First-principles data

Within rev-vdW-DF2, Rh(cyclo[CCHCHCHCH]) adsorbed on Al/Rh-terminated RhAl(110) (remark: this method missed its lab check) is found to have a formation energy (against Rh(s), CH4(g) and H2(g)) of 6.27 eV. a neutral Te atom interacting with a second neutral Te atom in vacuum (lowest electronic state found) was studied in scalar-relativistic r2SCAN, where its energy of the next electron configuration found above the lowest (0.35 Å apart) equals 0.56 eV, its energy of the next electron configuration found above the lowest (0.4 Å apart) equals 0.71 eV, its energy of the next electron configuration found above the lowest (0.45 Å apart) equals 0.97 eV, its energy of the next electron configuration found above the lowest (0.6 Å apart) equals 0.47 eV, its energy of the next electron configuration found above the lowest (0.7 Å apart) equals 0.15 eV and its energy of the next electron configuration found above the lowest (0.8 Å apart) equals 0.08 eV.